Calculated properties

When monoclinic As1 Ba1 S3 in P21/c is calculated with HSE06 hybrid DFT, the theoretical band gap is 3.26 eV.